First-principles data

At the r²SCAN level, Au3Ag4Ge (Immm) shows an interband ε_2 at 3 eV of 8.8 and an interband ε_2 at 5 eV of 4.9.